DFT results

When Sc4CoSn (space group C2/c) is calculated with r2SCAN meta-GGA, the mean Bader basin volume (Sc) is 15.0 Å³, the mean Bader basin volume (Co) is 27.3 Å³ and the mean Bader basin volume (Sn) is 44.1 Å³.
When Nb2CoNi3 (space group P63/mmc, hexagonal) is calculated with r²SCAN with spin–orbit coupling, the magnetic anisotropy constant is 0.75 MJ/m³, the magnetic anisotropy energy is 0.36 meV per magnetic atom, the magnetic anisotropy field is 4.2 T, the magnetic hardness parameter is 2.14 and the bound on the energy product is 41 kJ/m³.
When the 197Au Mössbauer spectrum of Sr4NiAu (space group C2/c, monoclinic) is calculated with r2SCAN meta-GGA, the quadrupole splitting (Au) is 0.89 mm/s, the field gradient Vzz (Au) is 8.34 ×10²¹ V/m² and the field gradient's asymmetry (Au) is 0.12.
We ran r²SCAN with spin–orbit coupling on FeRu2Rh9 (space group P4/mmm, tetragonal) and found that its magnetic anisotropy constant is 0.19 MJ/m³ and its magnetic anisotropy energy is 0.20 meV per magnetic atom.
When V2RuIr (space group P21/m) is calculated with r2SCAN meta-GGA, the quadrupole coupling size (Ir) is 131 MHz and the highest NQR line (Ir) is 65.6 MHz.
When N_{O} in cotunnite HfO2 (4c site at fractional coordinates (0.48, 0.25, 0.84), growth optimized for forming this defect) is calculated with r²SCAN with HSE06 band edges (remark: further charges may be stable), the formation energy with Fermi level at valence band top (charge 0) is 2.48 eV and the formation energy with Fermi level at valence band top (charge -1) is 4.32 eV.
When Hf2Cr3Al (space group R-3m, rhombohedral) is calculated with r²SCAN with spin–orbit coupling, the orbital moments (spins along [0.50 1 −0.71], Hf) is -0.008 μB, the orbital moments (spins along [0.50 1 −0.71], Cr) is -0.041 μB, the orbital moments (spins along [0.50 1 0.17], Hf) is -0.006 μB and the orbital moments (spins along [0.50 1 0.17], Cr) is -0.047 μB.
When TaMn3Pt12 (space group P4/mmm, tetragonal) is calculated with r²SCAN with spin–orbit coupling, the orbital moments (spins along a, Ta) is -0.006 μB.